A surface Hf atom (bonded to 4 F and 4 O; 2.3 Å below the adsorbate-free surface's top heavy atom) beside intact adsorbed AlMe2Cl on fluorinated monoclinic HfO2(-111), with 18.3 F per nm² (coverage 0.76 per nm²) was studied in HSE06 ΔSCF on r²SCAN+rVV10 geometries (remark: its lab check passed, but had no case like this; the surface is metastable, as it has a lower form; a bond of the surface opens; less sure, as electrons probably drifted into a level that the hole pulls down; less sure for a transition metal in a compound), where its core-level Hf 4f7/2 binding-energy shift (relative to the substrate's own line) equals 1.24 eV.